Task: estimate the r2SCAN result for In on Ga's site at the P core of the perfect 60° dislocation in Ga1 P1 (No. 216) (Burgers vector 1/2⟨110⟩, line along ⟨110⟩, glide plane (111), core structure: glide set, with a 5/7 ring and a single period, one defect per 15.4 Å of line) (remark: this method missed its lab check in Si).
Answer: defect–dislocation interaction energy at defect charge q = 0, with attraction counted as positive 0.56 eV